Computed values

## hexagonal gallium(III) nitride, As at the Ga position (AsGa), charge +1, spin 1/2, about C3v symmetry, nucleus: N with 1 As at 1.91 Å and 3 Ga at 1.99 to 2.01 Å, 3.36 Å from the atom with the most spin, mean of 3 alike
PBEsol on HSE06 geometries results
remark: this charge is never the stable one
a<sub>iso</sub>(¹⁴N): 48.3 MHz
axial part b of the ¹⁴N hyperfine interaction (A∥ = a<sub>iso</sub> + 2b): 4.83 MHz
¹⁴N NQCC: 1.72 MHz
site spin magnetisation (Voronoi-cell integration): 0.104 electrons

## bare Ru(0001), reaction Ru(C6H6)(chd) → C12H13Ru* + H* (by C-H scission; Ru(C6H6)(chd) = (benzene)(1,3-cyclohexadiene)ruthenium), 1.01 nm² cell
rev-vdW-DF2//r²SCAN+rVV10 results
remark: r2SCAN+rVV10 missed its lab check on barriers; crowded by its periodic images; the adsorbed molecule has a nearly broken bond
reaction barrier from the adsorbed state: 0.81 eV

## a-InGaZnO<sub>4</sub>, Zn atom (bonded to 4 O; 3.95 Å from the defect) at interstitial H (charge -1; as a hydroxyl; nearest metals Zn at 2.4 Å, Ga at 2.6 Å, In at 2.6 Å, In at 2.9 Å and Zn at 3.2 Å)
HSE06 on r²SCAN geometries results
remark: such values missed their lab check; a learned potential made the glass; it may ionize in a larger cell; metals trap two of the electrons, and in HSE06 such forms are almost never as stable as charge +1; includes a lasting rearrangement of the glass; the sign means little, as η is near 1
QCC C_Q for Zn-67: 20.9 MHz

## amorphous HfO2 with 6.7 OH per nm², reaction SiMe3Cl → SiMe3* + Cl* (SiMe3Cl = chlorotrimethylsilane), 1.19 nm² cell
optB88-vdW//r²SCAN+rVV10 results
remark: not checked against measurements; one patch of a glass that a learned potential made
reaction energy to the adsorbed products relative to the separated reactants (annealed surface): -1.52 eV

## gaseous IrCl2(NH2), name: amidodichloroiridium
ωB97X-D3(BJ) results
charge on the Ir atom from Hirshfeld population analysis (HPA): 0.17 e
Hirshfeld charge per Cl atom: -0.14 e
Hirshfeld charge of the amido ligand: 0.12 e

## 6-atom Mo cluster on bare Si0.5Ge0.5(100), with buckled dimers (p(2×2)), most stable structure located, not reacted with the substrate
rev-vdW-DF2 results
remark: the same calculation in r2SCAN+rVV10 missed its lab check; may include a change of the surface itself; an atom lies within the surface; a much lower form may have been missed; a larger cell may hold a lower, longer shape; rests on an intact structure that is metastable against reacting with the surface
E_4 + E_2 − E<sub>N</sub> (adsorbed clusters, N the total number of atoms): 1.08 eV

## a-SiO<sub>2</sub> with OH coverage of 4.1 nm⁻², Al atom (bonded to 3 Cl, and to O of the surface) of intact adsorbed AlCl3, surface concentration Γ = 0.69 nm⁻²
r²SCAN on r²SCAN+rVV10 geometries results
remark: one small patch, and a learned potential made the glass; the surface is metastable, as it has a lower form
ground-state Bader charge of Al: 2.41 e
q<sub>Bader</sub>(Al) with the core hole (hole charge included): 2.66 e
screening electrons gained by the adsorbate with the core hole (Bader count, which overstates charge transfer): 0.14

## the gas-phase oxidative addition Co(CO)3 + HCl → CoHCl(CO)3
transition-state theory with Eckart tunneling on ωB97M-V//ωB97X-D3(BJ) results
remark: this method missed its lab check on rates; overstated, as the saddle lies below the reactants; may be far slower at low pressure
decadic logarithm of the fraction of reactive collisions in the infinite-pressure limit at 100 °C: -2.2
decadic logarithm of the fraction of reactive collisions in the infinite-pressure limit at 200 °C: -2.2
decadic logarithm of the fraction of reactive collisions in the infinite-pressure limit at 300 °C: -2.3
decadic logarithm of the fraction of reactive collisions in the infinite-pressure limit at 400 °C: -2.3

## ZrCl<sub>4</sub> adsorbed on the hydroxylated (0001) surface of α-Al<sub>2</sub>O<sub>3</sub>, with 15.3 bridging OH groups per nm², adsorbed without dissociation, 0.73/nm²
r²SCAN+rVV10 results
shortest bond length between an Zr atom of the adsorbate and an O atom of the surface: 2.23 Å
closest H···Cl hydrogen-bonding contact, surface O-H as donor: 2.20 Å
maximum change in Zr–Cl bond length upon adsorption: 0.231 Å

## InCl3 adsorbed on Si(100)-(2×1), with one Cl on each dimer atom, coverage 0.85 per nm², intact
HSE06-D3//r²SCAN+rVV10 results
remark: not checked against measurements; counts from the monomer, though the vapour can be largely dimers
binding energy to the surface (negative if bound): -0.59 eV

## Al8Mo3 (space group C2/m), jump of one host Al atom into a neighboring Al vacancy, 2.71 Å jump with fractional vector 0.26, 0, -0.08, from the 4i Al site whose nearest neighbor is Al at 2.68 Å to an equivalent one, cell with β = 101°
RPBE + a wind-force scattering model results
remark: the same calculation in r2SCAN missed its lab check; the scattering model may not suit this case; may be far off, as the crystal has few carriers; its sign is often wrong in transition metals
electron-wind coefficient K = Z*<sub>wind</sub> ρ for current along the jump (negative for a push along the electron flow): 4406 μΩ·cm

## the fourth intermediate in the aqueous cleavage of the Si-N bond of Si(CH3)(NH2)2-NHSiH3 (a cluster model of SiCN) by HF, 3 further explicit waters, etchant at 1 mol/L, associative path; at this point: adduct
ωB97M-V/SMD//B3LYP-D4 results
Wiberg bond index of the Si–N bond to the leaving group: 0.64
central Si atomic charge (IAO): 1.68 e
IAO atomic charge on the departing N atom: -1.19 e

## B19 WIr, r2SCAN-optimized geometry with lattice parameters b < a < c
PBEsol + Boltzmann transport with a constant mean free path results
remark: the same calculation in r2SCAN missed its lab check
Hall carrier density at 295 K from the absolute value of the average Hall coefficient: 4.33 ×10²² cm⁻³
Hall mobility per nm of mean free path at 295 K: 1.92 cm²/Vs

## gaseous MgCp, name: (cyclopentadienyl)magnesium
ωB97X-D3(BJ) results
charge on the Mg atom from Hirshfeld population analysis (HPA): 0.30 e
Hirshfeld charge on the Cp ligand: -0.30 e
Hirshfeld spin population on the Mg atom: 0.90
Hirshfeld spin population of the cyclopentadienyl (Cp) group: 0.09

## α-trisilicon tetranitride, Zn at the Si position (ZnSi), 6c site, 4-fold coordinated by nitrogen, average site–N distance 1.73 Å
r2SCAN meta-GGA results
nearest-neighbor Zn-N distance (charge state 0): 1.88 Å
off-centre displacement of the Zn atom at charge 0: 0.02 Å
nearest-neighbor Zn-N distance (charge state -1): 1.89 Å
off-centre displacement of the Zn atom at charge -1: 0.04 Å
nearest-neighbor Zn-N distance (charge state -2): 1.92 Å
off-centre displacement of the Zn atom at charge -2: 0.04 Å

## bare Mo(110), reaction MoO2Cl2 → MoO2Cl* + Cl* at a full inhibitor layer of butylphosphonic acid (bound by BuPO3H2 → PC4H10O3* + ½ H2; 5.9 per nm²), 1.54 nm² cell, gas at 10 Pa
transition-state theory on optB88-vdW//r²SCAN+rVV10 results
remark: not checked against measurements; from a constrained structure, not a true saddle; its electronic state is in doubt; the adsorbed precursor is ionized, so this holds only at about one per cell; the final products' energy is unknown; the inhibitors move aside, over an unknown barrier; with estimated vibrations
log₁₀ of the net reaction rate per surface site (s⁻¹) at 250 °C, side reactions ignored: -51.9
log₁₀ of the net reaction rate per surface site (s⁻¹) at 400 °C, side reactions ignored: -40.6
log₁₀ of the net reaction rate per surface site (s⁻¹) at 550 °C, side reactions ignored: -33.4

## H_i defect in amorphous In-Ga-Zn oxide, cation ratio In:Ga:Zn = 2:1:1, simulation cell of 171 atoms, sample ID 1
HSE06 (relaxed in HSE06) results
remark: a learned potential made the glass; not checked against measurements; the RPA puts such levels lower in energy
+1/-1 charge-state transition level measured downward from the CBM (each charge at its preferred site, non-hydride configurations excluded at -1): -0.88 eV
depth of the thermodynamic transition level ε(+1/-1) below the CBM, using the most stable site for each charge: -0.54 eV

## rock salt Ga0.75Sc0.25N with Lu on 16.7% of the cation sites, stress-free, one quasi-random Ga28Sc12Lu8N48 cell
r2SCAN meta-GGA results
remark: the same calculation in r2SCAN+rVV10 missed its lab check
energy difference from the wurtzite phase, E − E<sub>wurtzite</sub>: 321.6 meV per formula unit

## P63mc ZnO containing 2.6×10²¹ cm⁻³ of Lu_Zn substitutional defects (6.25% of Zn sites), periodically repeated neutral dopants, lattice constants fixed at the undoped r2SCAN values, no SOC
r2SCAN meta-GGA results
remark: the same calculation in HSE06 missed its lab check
free-carrier optical mass for light polarised along c (rigid-band host, equal electron concentration): 0.570 m_e
optical effective mass perpendicular to the c axis (undoped host, rigid bands, same electron concentration): 0.592 m_e

## one Ag atom on free-standing pristine monolayer 1H-MoS2, at 2% biaxial tension
r²SCAN+rVV10 results
remark: not checked against measurements
energy barrier for passing through the monolayer from the landing site: 4.72 eV

## gas-phase reaction of Zn(C2H5)2 with (CH3)2NNH2 to form Zn(CH3N(CH3)NH)(C2H5) by proton transfer and C2H6 elimination
ωB97X-D3(BJ) results
r(Zn–C) of the reacting bond in the first reactant: 1.96 Å
Mayer bond order (MBO) of the reactive Zn–C bond in the first reactant: 0.97
first reactant's Hirshfeld charge on zinc: 0.48 e
length of the hydrogen–nitrogen bond that reacts in the second reactant: 1.01 Å
MBO of the reacting H–N bond in reactant 2: 0.99

## isolated V⁰–Ni⁰ atom pair, unrestricted formalism, lowest electronic state obtained
scalar-relativistic r²SCAN results
number of excess majority-spin electrons at a distance of 0.7 Å: 3
number of excess majority-spin electrons at a distance of 0.8 Å: 3
number of excess majority-spin electrons at a distance of 0.9 Å: 3
number of excess majority-spin electrons at a distance of 1 Å: 3
number of excess majority-spin electrons at a distance of 1.1 Å: 3
number of excess majority-spin electrons at a distance of 1.2 Å: 3

## the gas-phase ion-pair formation e⁻ + B(NH3) → B⁻ + NH3⁺ + e⁻
ωB97M-V//ωB97X-D3(BJ) results
remark: not checked against measurements; the neutral has a lower form
thermochemical threshold at 0 K: 10.34 eV

## iridium (Ir) (space group Fm-3m), open step along [11-2] on the (111) surface, obtained from the unreconstructed stepped (243) surface with single-layer steps and 8.1 Å terraces
DFT (PBEsol) results
remark: such dipoles came out smaller than the few measured ones
electric dipole moment of one repeat length of step (positive for work function change ΔΦ < 0): 0.376 D

## bare (-111) surface of monoclinic ZrO<sub>2</sub>, adsorbed product of the step HfCl4 → HfCl3* + Cl*, surface concentration Γ = 0.75 nm⁻²
r²SCAN on r²SCAN+rVV10 geometries results
remark: the product may have lower forms
vacuum level (VL) shift due to the adsorbate, referenced to the adsorbate-free surface: 0.63 eV

## gaseous GaH(NH2)2, name: diamidohydridogallium
binary-encounter-Bethe (BEB) theory on Hartree-Fock orbitals with an ωB97M-V threshold results
remark: not checked against measurements
total electron ionization cross section at 70 eV: 8.38 Å²
total electron ionization cross section at 100 eV: 8.28 Å²
total electron ionization cross section at 200 eV: 6.84 Å²
total electron ionization cross section at 500 eV: 4.26 Å²
total electron ionization cross section at 1000 eV: 2.69 Å²

## the second transition state in the aqueous cleavage of the Si-Cl bond of SiCl(OH)2-Cl by acid hydrolysis with H3O⁺, 3 further explicit waters, etchant at 1 mol/L, associative path; at this point: Si-Cl breaks and H transfer
ωB97M-V/SMD//B3LYP-D4 results
Wiberg bond index of the Si–Cl bond to the leaving group: 0.54
central Si atomic charge (IAO): 1.63 e
IAO atomic charge on the departing Cl atom: -0.57 e

## Hf(NMe2)4 adsorbed on Ge(100)-(2×1), with one Cl on each dimer atom, adsorbed without dissociation, 0.78/nm²
r²SCAN+rVV10 results
remark: the gap nearly closes, so it's sensitive to the cell and method; at best metastable, as a reacted form is lower in r2SCAN+rVV10
shortest non-bonded adsorbate Hf to surface Cl distance: 4.03 Å
maximum change in Hf–N bond length upon adsorption: 0.016 Å

## F⁻ + SbH<sub>2</sub>⁺ ion-pair channel of gas-phase SbH<sub>2</sub>F under electron impact
r²SCAN-D4//ωB97X-D3(BJ) results
remark: not checked against measurements
thermochemical threshold at 0 K: 9.87 eV

## gas-phase dissociative electron attachment e⁻ + Ga(C5Me5)Me2 → Ga(C5Me5)Me⁻ (rearranged) + CH3
PBE0-D3(BJ)//ωB97X-D3(BJ) results
remark: not checked against measurements
thermochemical threshold at 0 K: 1.58 eV

## TiN(100) (clean surface), reaction SiH3(NSi2H6) → SiH3* + NSi2H6*, A = 1.16 nm² per cell
RPBE//r²SCAN+rVV10 results
remark: not checked against measurements; the product isn't quite the equation's
ΔE<sub>rxn</sub> (separated reactants → adsorbed products): 0.19 eV

## Ca-doped polar orthorhombic ZrO<sub>2</sub> (Pca2₁) with Ca on 3.12% of cation sites and charge-compensating vacancies on 1.56% of O sites, film orientation (111), biaxial strain -3%, alloy model: one Zr<sub>31</sub>CaO<sub>63</sub> SQS, domain state: single, tensor axes: 1 = long axis, 3 = P direction from the fluorite reference
r²SCAN+rVV10 results
remark: not checked against measurements
elastic tensor component C<sub>44</sub>: 85 GPa
elastic tensor component C<sub>55</sub>: 86 GPa
elastic tensor component C<sub>66</sub>: 119 GPa